DFT results

| Crystal | Space group | System | Theory | Result |
|---|---|---|---|---|
| wurtzite CdSe | - | under uniaxial strain of +3% in the [0001] direction | r2SCAN | strain energy Es 4.787 meV per atom; stress along the uniaxial loading direction (positive for tension) 1.817 GPa |
| goethite (HFeO2) | Pnma | biaxially strained by +1% in the (010) plane | SevenNet-0 (machine-learned potential) | strain energy Es 1.220 meV per atom; mean in-plane stress σ∥ (positive = tensile) 2.149 GPa |
| ordered Sn0.5Ge0.25Si0.25O2 | I-4 | biaxially strained by +0.75% in the (100) plane | PET-OMat-S (machine-learned potential) | strain energy Es 0.610 meV per atom; mean in-plane stress σ∥ (positive = tensile) 1.192 GPa |
| MgScGaO4 | R3m | biaxially strained by -1.6% in the (0001) plane | PET-OMAD-S (machine-learned potential) | strain energy Es 5.353 meV per atom; mean in-plane stress σ∥ (positive = tensile) -4.900 GPa |
| AgAuNi4Sn4 | Pm | +2.4% uniaxial strain along [010] | SevenNet-l3i5 (machine-learned potential) | strain energy Es 1.937 meV per atom; stress along the uniaxial loading direction (positive for tension) 1.559 GPa |
| γ-MgH2 | Pbcn | biaxially strained by +1% in the (001) plane | SevenNet-l3i5 (machine-learned potential) | strain energy Es 0.529 meV per atom; mean in-plane stress σ∥ (positive = tensile) 0.835 GPa |
| HfSnO4 | Cmmm | ε_biax = +3% in the (001) plane, all other strains zero | PET-OMAD-S (machine-learned potential) | strain energy Es 26.39 meV per atom; mean in-plane stress σ∥ (positive = tensile) 10.56 GPa |
| Sr2TiSnO6 | P4/mmm | under uniaxial strain of +0.5% in the [100] direction | PBEsol | strain energy Es 0.204 meV per atom; stress along the uniaxial loading direction (positive for tension) 1.251 GPa |